| Crystal | Method | Remark | E_m(Mg_Mo–V_Mo) along [001] [eV] | E_m(Mg_Mo–V_Mo) along [1-30] [eV] |
|---|---|---|---|---|
| diffusion of magnesium along the Σ5 (310)[001] symmetrical tilt grain boundary in body-centered cubic molybdenum | RPBE | the same calculation in r2SCAN missed its lab check | 2.12 | 2.26 |